- ScCuSi (space group Pnma): r²SCAN crystallographic density D_x 4.87 g/cm³, E_hull (compound itself excluded from the hull) -42 meV per atom, energy of cohesion 4.89 eV/atom, DOS at the Fermi level 0.30 per eV per atom; vs expt.: density = 4.81 g/cm³ (TiNiSi type, X-ray density, X-ray diffraction)
- monoclinic In₂Ge₂O₇: r²SCAN crystallographic density D_x 5.64 g/cm³, E_hull (compound itself excluded from the hull) 12 meV per atom, energy of cohesion 4.75 eV/atom
- MnNbF6 (space group Fm-3m): r2SCAN+U crystallographic density D_x 3.17 g/cm³, E_hull (compound itself excluded from the hull) 7 meV per atom
- monoclinic HfVO₄ (space group C2/m): r2SCAN+U crystallographic density D_x 6.25 g/cm³, E_hull (compound itself excluded from the hull) 48 meV per atom
- rhombohedral CeB₂C (space group R-3m), spin-unpolarized: r²SCAN crystallographic density D_x 6.09 g/cm³, energy of cohesion 6.59 eV/atom, DOS at the Fermi level 0.416 per eV per atom
- orthorhombic TmMn₂O₅ (space group Pbam): r2SCAN+U crystallographic density D_x 6.99 g/cm³, E_hull (compound itself excluded from the hull) -31 meV per atom; vs expt.: density = 6.9 g/cm³ (X-ray)
- LaErO3 (space group Pnma): HSE06 crystallographic density D_x 7.91 g/cm³, E_hull (compound itself excluded from the hull) 21 meV per atom
- hexagonal Ba₃CrS₅ (space group P6₃/mcm): r²SCAN crystallographic density D_x 4.61 g/cm³, E_hull (compound itself excluded from the hull) 74 meV per atom, energy of cohesion 4.55 eV/atom, DOS at the Fermi level 0.07 per eV per atom
- cubic Fe₂ReAl (space group Fm-3m): r²SCAN crystallographic density D_x 10.56 g/cm³, E_hull (compound itself excluded from the hull) 124 meV per atom, energy of cohesion 5.17 eV/atom, DOS at the Fermi level 0.69 per eV per atom
- K2CuP (space group Cmcm): r2SCAN+rVV10 crystallographic density D_x 2.82 g/cm³, E_hull (compound itself excluded from the hull) -30 meV per atom, energy of cohesion 2.81 eV/atom
- monoclinic CaAl₂O₄ (space group C2): r²SCAN crystallographic density D_x 2.92 g/cm³, E_hull (compound itself excluded from the hull) 39 meV per atom, energy of cohesion 6.23 eV/atom; vs expt.: CaAl2O4 (phase not stated): density = 2.981 g/cm³ (298 K, monoclinic)
- rhombohedral CaGdO₂ (space group R-3m): r²SCAN crystallographic density D_x 6.75 g/cm³, E_hull (compound itself excluded from the hull) 111 meV per atom, energy of cohesion 6.00 eV/atom, DOS at the Fermi level 0.29 per eV per atom
- Fe4Al3 (space group I4/mmm): r²SCAN crystallographic density D_x 5.67 g/cm³, E_hull (compound itself excluded from the hull) 38 meV per atom, energy of cohesion 4.40 eV/atom, DOS at the Fermi level 0.33 per eV per atom
- TiPo (space group P63/mmc): r²SCAN crystallographic density D_x 8.14 g/cm³, E_hull (compound itself excluded from the hull) 141 meV per atom, energy of cohesion 3.81 eV/atom, DOS at the Fermi level 0.69 per eV per atom
- orthorhombic Hf₃S₄ (space group Cmmm): r²SCAN crystallographic density D_x 8.33 g/cm³, E_hull (compound itself excluded from the hull) 99 meV per atom, energy of cohesion 6.06 eV/atom, DOS at the Fermi level 0.40 per eV per atom
- rutile TiO₂, spin-unpolarized: r²SCAN crystallographic density D_x 4.23 g/cm³; vs expt.: TiO2 (rutile, P42/mnm): density = 4.3 g/cm³ (298 K)